First-principles data

GdCrIr4 (space group Cmmm) by DFT (r2SCAN) → maximum on-site magnetic moment 7.04 μ_B, saturation magnetisation μ_0M_s 0.40 T, absolute DOS spin polarization at EF 2 %, energy of the lowest non-ferromagnetic order relative to the ferromagnetic state -53 meV per magnetic atom